Calculated properties

RbBrCl2 (R-3m, #166), neutral Cl vacancy (VCl), 48-atom supercell by r²SCAN -> M_tot per cell 1 μB, largest local spin magnetic moment μ_spin 0.480 μB
magnesium orthogermanate (Mg2GeO4) (Fd-3m, #227), substitutional Pd impurity at the Ge site (PdGe), 1 out of 8 by MS-B86bl -> M_tot per cell 2 μB, largest local spin magnetic moment μ_spin 1.063 μB